Computed values

r2SCAN+rVV10 predicts that HBr adsorbate on Ge(110) with a complete Ge–H termination layer (molecular adsorption, coverage 0.74 nm⁻²) has an E$_{def}$,surf of 0.01 eV, an adsorbate distortion energy of 0.00 eV, an interaction energy between the deformed adsorbate and the deformed surface of -0.17 eV, an E$_{c}$^nl contribution to E$_{ads}$ of -0.09 eV, a change in vibrational zero-point energy (ZPE) due to adsorption of 0.02 eV and a highest normal-mode wavenumber of the adsorbate in the harmonic approximation of 2433 cm⁻¹.

PBEsol on HSE06 geometries gives a N–Zn defect pair (NO–ZnGa) in beta-gallium(III) oxide (C2/m, monoclinic) (charge +3, spin 1/2, on the Ga site with 4 O at a mean 1.84 Å and the O site with 3 Ga at a mean 1.91 Å, about Cs symmetry, nucleus: O with 3 Ga at 1.78 to 1.99 Å, 4.22 Å from the atom with the most spin, mean of 2 alike) an isotropic ¹⁷O hyperfine constant A$_{iso}$ of -3.07 MHz, a ¹⁷O anisotropic HFCC A$_{aniso}$ (A∥ = A$_{iso}$ + 2A_aniso) of -1.37 MHz, a ¹⁷O quadrupolar coupling constant C$_{Q}$ of 6.73 MHz and a Voronoi spin population of the atom of 0.008 electrons.

DFT-PBEsol gives CaTiO$_{3}$ in the perovskite structure with 2 Na and 2 Nb substituting for Ca and Ti, respectively, per 8 f.u. (single quasirandom supercell with P1 symmetry at zero stress, pseudocubic axes a, b, c from shortest to longest) (remark: not checked against measurements) an a-axis lattice constant of 3.821 Å, a length of lattice vector b of 3.826 Å, a unit-cell dimension c of 3.843 Å and a volume per formula unit of 56.17 Å^3.

RPBE gives N diffusion along the Σ9 (221)[1$\bar{1}$0] symmetric tilt grain boundary in bcc Mo (remark: the same calculation in r2SCAN missed its lab check) a total activation energy for diffusion along [1$\bar{1}$0] of 1.29 eV, a total activation energy for diffusion along [11$\bar{4}$] of 2.03 eV, an activation energy in the easiest direction minus the bulk value of 0.61 eV and a lowest grain-boundary diffusion activation energy relative to bulk, including the segregation energy of -1.61 eV.

HSE06 at r2SCAN's lattice gives C on Si's site next to C on Si's site in 4H-SiC (P63mc) (4H polytype, charge +1, C1 symmetry, local vibrational mode: the 2nd highest of 5) (remark: may lie within the host's longitudinal optical band) a mode frequency (harmonic) of 1024 cm⁻¹.

PBEsol on HSE06 geometries predicts that La on Hf's site next to interstitial H in HfSiO4 (I41/amd) (charge +2, spin 1, about C1 symmetry, nucleus: O with 1 Si at 1.66 Å and 2 Hf at 2.19 to 2.29 Å, 2.25 Å from the atom with the most spin) (remark: the defect's images may have set the spin's place) has an isotropic ¹⁷O hyperfine constant A$_{iso}$ of -17.1 MHz, a ¹⁷O anisotropic HFCC A$_{aniso}$ (A∥ = A$_{iso}$ + 2A_aniso) of -25.1 MHz, a ¹⁷O quadrupolar coupling constant C$_{Q}$ of 3.56 MHz and a Voronoi spin population of the atom of 0.315 electrons.

LAK on r2SCAN geometries predicts that an O atom (bonded to 3 In and 1 Ga; 2.83 Å from the defect) at an O vacancy with one H 2.1 Å away (charge -1; as H on metal; the missing O was bonded to 3 Ga; the metals nearest to the vacant site are Ga at 1.7 Å, In at 1.7 Å, Ga at 2.7 Å, Ga at 3.3 Å and Ga at 3.4 Å) in amorphous indium-gallium oxide (1:1 In:Ga) (remark: such values missed their lab check; a learned potential made the glass; metals trap two of the electrons, and in HSE06 such forms are almost never as stable as charge +1; includes a lasting rearrangement of the glass) has a C_Q (e²qQ/h) of ¹⁷O of -2.56 MHz.

HSE06-D3(BJ)//r2SCAN+rVV10 gives the reaction Cr* + 3 F* + 3 CH4(g) → Cr vacancy + Cr(CH3)3(g) + 3 HF(g) at a top Cr atom (originally bonded to 5 F) on CrF$_{3}$(01$\bar{1}$2), fivefold site (in-plane supercell area: 1.27 nm2) (remark: r2SCAN+rVV10 missed its lab check on which materials etch; includes a rearrangement of the surface) an overall reaction energy per removed atom of 10.67 eV.

LAK ΔSCF on r2SCAN geometries predicts that an O atom (neighbours Ga at 1.78 Å (which has 4 O), Ga at 1.79 Å (4 O); 3.26 Å from the defect) at an O vacancy (charge 0; the missing O was bonded to 1 In and 2 Ga; nearest metals Ga at 1.4 Å, In at 2.0 Å, Ga at 2.7 Å, Ga at 2.9 Å and Ga at 3.3 Å) in amorphous In-Ga oxide (In:Ga = 1:5) (remark: not checked against measurements; a learned potential made the glass) has an O 1s XPS binding energy shift vs. the mean over O atoms in the defect-free film of -0.99 eV.

rev-vdW-DF2 with HSE06 band edges gives a Bi atom occupying a Pb lattice site (BiPb) in antiferroelectric PZO (at the 4h Wyckoff position, 8-fold O coordination averaging 2.73 Å, pure elements as reservoirs) (remark: not checked against measurements) a defect formation energy at mid-gap of 0.31 eV and a stable charge state q at midgap E$_{F}$ of 1 e.

r2SCAN+rVV10 predicts that the reaction H2Se(g) → SeH* + H* (dissociative adsorption; SeH goes to the In atom and H to the P atom) at two bonded surface atoms (bare In and bare P) on clean (110) face of InP (1.47 nm² simulation cell) has a d_Se-In (new bond, final state) of 2.54 Å and a d_H-P (new bond, final state) of 1.42 Å.

PBEsol on r2SCAN geometries predicts that vacancy-mediated migration of Ta in cubic RhAl (rhodium aluminide) (Pm$\bar{3}$m, cubic) (Rh-substitutional, in a pair with V_Rh, rich limits at Δμ$_{i}$ = 0 or zero vacancy formation energy, whichever is reached first, without other compounds) (remark: the same calculation in r2SCAN missed its lab check; an upper bound; diffusion in real samples may be far faster) has a Q with thermal equilibrium vacancies (Rh-rich limit) of 5.39 eV and a Q with thermal equilibrium vacancies (Al-rich limit) of 3.46 eV.

LAK ΔSCF on r2SCAN geometries gives a random atom in amorphous In-Ga-Zn-O (In:Ga:Zn = 2:1:2) (no defects introduced) (remark: not checked against measurements; a learned potential made the glass) a mean Ga 2p binding energy of 14 sites minus that of all Ga atoms in the defect-free film of -0.05 eV, an E$_{b}$(Ga 2p, lowest of 14 sites) − E$_{b}$(Ga 2p, defect-free film mean) of -0.37 eV, a Ga 2p chemical shift with respect to the average Ga 2p binding energy in the defect-free film, highest of 14 sites of 0.29 eV, a site-to-site variation (1σ) in the Ga 2p core-level shift across 14 sites of 0.18 eV, a mean shift in Ga 2p core-electron binding energy (ΔCEBE) across the 10 sites whose first coordination shell is 4 O, measured from the Ga average in the defect-free film of -0.02 eV and a mean shift in Ga 2p core-electron binding energy (ΔCEBE) across the 4 sites whose first coordination shell is 5 O, measured from the Ga average in the defect-free film of -0.12 eV.

r2SCAN+rVV10 predicts that a Cl atom (bonded to Cl, and to N and Hf of the surface) of intact adsorbed Cl2 on aminated monoclinic HfO2(001), with 3.8 bridging NH2 and 3.8 bridging OH per nm² (coverage 0.95 per nm²) (remark: the surface is metastable, as it has a lower form; at best metastable, as a reacted form is lower; a bond of the surface opens) has an interatomic distance between bonded Cl atoms of 2.32 Å, a r(Cl_ads–N_surf) of 2.09 Å, a r(Cl_ads–Hf_surf) of 2.70 Å and a height along the surface normal, measured from the adsorbate-free slab's topmost heavy atom of 1.4 Å.

LAK ΔSCF on r2SCAN geometries gives a Zn atom (neighbours O at 1.97, 2.02, 2.03 and 2.10 Å; nearest metal Ga at 2.86 Å; 3.79 Å from the defect) at an O vacancy (charge +2; the missing O was bonded to 1 Ga and 3 Zn; nearest metals Ga at 2.1 Å, Zn at 2.4 Å, Zn at 2.4 Å, Zn at 2.6 Å and Zn at 3.3 Å) in amorphous gallium-zinc oxide (1:2 Ga:Zn) (remark: not checked against measurements; a learned potential made the glass; includes a lasting rearrangement of the glass; without the cell's charged background, about 0.2 eV higher per unit of positive charge) a Zn 2p XPS binding energy shift vs. the mean over Zn atoms in the defect-free film of 0.37 eV.

DFT (r2SCAN) gives Ir_i in amorphous AlN (charge state +2, averaged over the lowest-energy site in each cell) (remark: this method missed its lab check; a learned potential made the glass; charge or spin leaves the guest in some cells) a separation of the iridium atom from its closest neighbor of 2.01 Å.

harmonic transition-state theory on RPBE//rev-vdW-DF2 predicts that the surface reaction CH$_{2}$(a) → CH(a) + H(a) on the Si termination of HfSi(210) (unit cell axes b < c < a) has a log₁₀ of the forward rate constant k$_{f}$ (s⁻¹) at 200 °C of 3.6, a log₁₀ of the forward rate constant k$_{f}$ (s⁻¹) at 300 °C of 5.3, a log₁₀ of the forward rate constant k$_{f}$ (s⁻¹) at 400 °C of 6.5 and a log10 of the reverse rate coefficient in s⁻¹ per surface site at 300 °C, for unit coverages of the reacting species of 7.2.

rev-vdW-DF2 predicts that Ru(CH3CH(CH2)CH3)Cl(CO)3 adsorbed on Al/Ru-terminated RuAl(110) (remark: this method missed its lab check; a ligand is bound by another atom than usual) has a formation energy referenced to solid Ru and gas-phase CH$_{4}$, H$_{2}$O, HCl and H$_{2}$ of 3.93 eV.

BEEF-vdW on rev-vdW-DF2 geometries predicts that an ordered monolayer of the phosphonic acid C6H7O3P (R-PO(OH)2 → RPO3H* + ½ H2, R = phenyl) on clean niobium (110) surface (4.34 × 10¹⁴ molecules/cm², 2 per cell) (remark: this kind of calculation missed its lab check; such changes were mostly too negative) has a coating-induced work function change of -2.36 eV.

r2SCAN+rVV10 gives Nb_3/CH$_{3}$–Si(111) (one CH$_{3}$ on each top-layer Si atom) (putative global minimum, unreacted with the surface) (remark: this method missed its lab check; an atom lies within the surface; includes the cost of raising sunken adatoms to the surface; rests on an intact structure that is metastable against reacting with the surface) an island binding energy per atom with respect to well-separated adatoms (> 0 if bound) of -0.03 eV and an energy to remove one atom from the cluster as an isolated adatom of 1.32 eV.

LC-ωPBE-D3(BJ)/SMD//B3LYP-D4 gives the aqueous cleavage of the Ga-O bond of Ga(OH)2(H2O)-OGa(OH)2(H2O) (a cluster model of Ga2O3) by two HF (3 further explicit waters, etchant at 1 mol/L, its parts already together, a path on which the metal first binds the new group) (remark: this method missed its lab check; includes the metal's uptake of water; the metal may hold too few waters; forms with a further bridge, which can be much lower, were left out) a ΔG(separated reactants → reactant complex) at 25 °C of -20.7 kJ mol⁻¹, a Gibbs free energy of the first transition state (Ga-F bond formation) relative to the separated reactants at 25 °C of -2.8 kJ mol⁻¹, a relative Gibbs energy of intermediate 1 (bond intact, new group other than H2O on the metal center, 25 °C, separated reactants = 0) of -43.3 kJ mol⁻¹, a ΔG‡(TS2) with respect to the separated reactants for Ga–F bond formation at 25 °C of -19.2 kJ mol⁻¹ and a ΔG‡ for Ga-O bond cleavage via TS3 measured from the separated reactants at 25 °C of -16.8 kJ mol⁻¹.

hybrid DFT (HSE06) gives Ge on Y's site next to interstitial H in cubic Y2O3 (Ia-3) (charge -1, spin 1/2, on the Y site with 6 O at a mean 2.28 Å, about C1 symmetry, nucleus: Ge with 2 O at 1.92 to 1.93 Å, part of the defect and with the most spin) (remark: this charge is never the stable one; the isotropic part lacks core polarization) a principal HFCC A(⁷³Ge), smallest in magnitude of -21.1 MHz, an intermediate-magnitude principal value of the ⁷³Ge hyperfine tensor of 69.4 MHz and a principal ⁷³Ge HFCC of greatest magnitude of 72.3 MHz.

DFT (r2SCAN) predicts that layered hexagonal (held flat) AlN with Mg on 12.5% of the cation sites and Hf on 12.5% of the cation sites, with the dopants filling whole columns along c (Al$_{36}$Mg$_{6}$Hf$_{6}$N$_{48}$ supercell, zero stress) (remark: not checked against measurements) has an a-axis lattice constant of 3.369 Å and a cell length c of 4.302 Å.

rev-vdW-DF2 gives an ordered monolayer of the sulfonic acid C10H5F17O3S (R-SO3H → RSO3* + H*, R = 1H,1H,2H,2H-perfluorodecyl, H* on a surface anion) on uncovered (110) surface of GeO$_{2}$ with the rutile structure (3.74 × 10¹⁴ molecules/cm², 2 per cell) (remark: this kind of calculation missed its lab check; sensitive to the slab's thickness; such tilts were far too large) a mean chain tilt from the substrate normal of 17 deg.